{"compound": "ZrBeSi", "space_group": "P63/mmc", "method": "DFT (PBE)", "formation energy from the elements [eV/atom]": -0.75}
{"compound": "spinel V2LiO4", "method": "r2SCAN+U", "formation energy from the elements [eV/atom]": -2.49}
{"compound": "LaBN2", "space_group": "R-3c, rhombohedral", "method": "r2SCAN+rVV10", "formation energy from the elements [eV/atom]": -1.60}
{"compound": "Gd2CuO4", "space_group": "P21/c", "method": "r2SCAN meta-GGA", "formation energy from the elements [eV/atom]": -2.73}
{"compound": "FeHf", "space_group": "Pm-3m, cubic", "method": "r2SCAN meta-GGA", "formation energy from the elements [eV/atom]": -0.13}
{"compound": "Pt2Ir3La", "space_group": "P6/mmm, hexagonal", "method": "r2SCAN meta-GGA", "formation energy from the elements [eV/atom]": -0.56}
{"compound": "PbVO3", "space_group": "P4mm", "method": "r2SCAN+rVV10", "formation energy from the elements [eV/atom]": -2.17}
{"compound": "Ru3YP2", "space_group": "P6/mmm, hexagonal", "method": "r2SCAN meta-GGA", "formation energy from the elements [eV/atom]": -0.83}
{"compound": "LiPO3", "space_group": "C2/c", "measured": "LiPO3 (monoclinic, P2/c): formation enthalpy = -1254.8 kJ/mol, or -2.601 eV/atom (298 K)", "method": "r2SCAN meta-GGA", "formation energy from the elements [eV/atom]": -2.46}
{"compound": "CoCr2Br6", "space_group": "Pnnm", "method": "r2SCAN+U+rVV10", "formation energy from the elements [eV/atom]": -0.83}
{"compound": "Ti3PbO7", "space_group": "P21/m, monoclinic", "method": "r2SCAN meta-GGA", "formation energy from the elements [eV/atom]": -2.98}
{"compound": "Be4TaC3", "space_group": "P63/mmc, hexagonal", "method": "r2SCAN meta-GGA", "formation energy from the elements [eV/atom]": -0.34}
{"compound": "GaFeMnO4", "space_group": "Imma, orthorhombic", "method": "r2SCAN+U", "formation energy from the elements [eV/atom]": -1.99}
{"compound": "CuTi2H2", "space_group": "I4/mmm, tetragonal", "method": "r2SCAN+D3", "formation energy from the elements [eV/atom]": -0.35}
{"compound": "MnRe5B2", "space_group": "Amm2, orthorhombic", "system": "NSP calculation", "method": "r2SCAN meta-GGA", "formation energy from the elements [eV/atom]": -0.15}
{"compound": "TlFeS2O8", "space_group": "C2/m, monoclinic", "method": "r2SCAN+U", "formation energy from the elements [eV/atom]": -1.57}